Simulation summary

antiperovskite Ho₃AlC was studied in r2SCAN, where its volume equals 22.7 Å³ per atom.

Within r²SCAN+rVV10, CsAuPaTe3 in Cmcm is found to have a net moment of 0.00 μB per atom.

CaTh₃N₄ in Pm3̄m, No. 221 was studied in r2SCAN, where its theoretical band gap equals 0.00 eV.

Within GW (G0W0@r²SCAN), ZnBeSi₂N₄ in I4̄, No. 82 is found to have a theoretical least direct gap of 5.66 eV, a quasiparticle weight at valence top of 0.80, a quasiparticle weight at conduction bottom of 0.84, a theoretical band gap with spin-orbit coupling of 5.47 eV and a theoretical least direct gap with spin-orbit coupling of 5.66 eV.

Within GW (G0W0@r²SCAN), thortveitite-type Mg₂As₂O₇ in C2/m, No. 12 is found to have a theoretical band gap of 6.87 eV.

Na2CdSnO4 in P2/m was studied in r²SCAN shifted to the HSE06 gap, where its refractive index at long wavelengths equals 1.86, its electronic permittivity equals 3.48, its refractive index at 589 nm equals 1.91, its birefringence at long wavelengths equals 0.083, its birefringence at 589 nm equals 0.091 and its Abbe number equals 26.

Within r²SCAN+U+rVV10, CrSiF₆·4H₂O in P2₁/c, No. 14 is found to have a mean Bader basin volume (Cr) of 10.8 Å³, a mean Bader basin volume (H) of 1.6 Å³, a mean Bader basin volume (Si) of 2.3 Å³, a mean Bader basin volume (O) of 16.6 Å³ and a mean Bader basin volume (F) of 14.0 Å³.

Within r2SCAN, Y2Cr2C3 in C2/m is found to have a bulk modulus of 154 GPa.

Sc2CuGa in Fm-3m was studied in r2SCAN, where its interband ε2 (0.5 eV) equals 76, its interband ε2 (0.75 eV) equals 29, its interband ε2 (1 eV) equals 11, its interband ε2 (1.25 eV) equals 15, its interband ε2 (1.5 eV) equals 17 and its interband ε2 (2 eV) equals 15.

Within r2SCAN, Ba₂MgSn₆ in P3̄m1, No. 164 is found to have an electrons per atom (filled shells, Ba 5p) of 6.0, a band centre from the Fermi level (filled shells, Ba 5p) of -14.26 eV, an electrons per atom (filled shells, Sn 5s) of 1.6, a band centre from the Fermi level (filled shells, Sn 5s) of -7.21 eV, an electrons per atom (filled shells, Sn 5p) of 3.0 and a band centre from the Fermi level (filled shells, Sn 5p) of -2.74 eV.

Within r2SCAN, Ti₅ON₄ in Immm, No. 71 is found to have a colour CIELAB (L*) of 89, a colour CIELAB (a*) of -1, a colour CIELAB (b*) of 17 and a colour CIELAB (C*) of 17.

NaYGe₂Br₈ in P1̄, No. 2 was studied in r²SCAN+rVV10, where its energy above hull equals 31 meV/atom, its cohesive energy equals 3.38 eV/atom and its density equals 4.03 g/cm³.

Within r2SCAN, orthorhombic Ti₆Sn₅ is found to have a Curie Weiss temperature of 64 K.

Within r²SCAN+rVV10, C₁₅H₁₃FO₂ in P1̄, No. 2 is found to have an energy above hull of 204 meV/atom, a cohesive energy of 5.12 eV/atom and a density of 1.47 g/cm³.

ZnGaPS in R3m, No. 160 was studied in HSE06, where its theoretical least direct gap equals 2.85 eV and its theoretical band gap with spin-orbit coupling equals 2.75 eV.

Within HSE06, AcRuSiH in P4/nmm, No. 129 is found to have a theoretical band gap with spin-orbit coupling of 0.00 eV.

Na2Y2ZrSe6 in C2/m was studied in r²SCAN+rVV10, where its field gradient Vzz (Zr) equals -1.64 ×10²¹ V/m², its field gradient's asymmetry (Zr) equals 0.49, its quadrupole coupling size (Zr) equals 6.96 MHz and its highest NQR line (Zr) equals 2.00 MHz.

FeCo₆Ga in P6̄m2, No. 187 was studied in r2SCAN, where its interband ε2 (3 eV) equals 14 and its interband ε2 (5 eV) equals 5.5.

Within r²SCAN+rVV10 shifted to the HSE06 gap, C₂₆H₃₀O₁₉ in C2, No. 5 is found to have an onset of direct absorption at 1 per μm of 3.76 eV, a theoretical onset above band gap of 0.04 eV, an onset of direct absorption at 10 per μm of 3.76 eV, a direct absorption at 589 nm of 0.00 per μm and an efficiency of an ideal solar cell 0.5 μm thick by direct absorption of 0.4 %.

MnPdSb₆ in C2/m, No. 12 was studied in r²SCAN+rVV10, where its volume equals 26.3 Å³ per atom.

Within r2SCAN, Mg2Zr3Ag2 in Cmmm is found to have a density of 5.96 g/cm³.

Y₄IrTe₂S in P2/m, No. 10 was studied in r²SCAN+rVV10, where its interband ε2 (3 eV) equals 9.9 and its interband ε2 (5 eV) equals 11.

Ti₅Mn₄Ga in P4/mmm, No. 123 was studied in r2SCAN, where its elastic constant (C11) equals 208 GPa, its elastic constant (C12) equals 46.2 GPa, its elastic constant (C13) equals 60.2 GPa, its elastic constant (C33) equals 194 GPa, its elastic constant (C44) equals 52.7 GPa and its elastic constant (C66) equals 60.1 GPa.

Within r2SCAN, MgAl₂ in I4₁/amd, No. 141 is found to have an energy of formation of 0.02 eV per atom.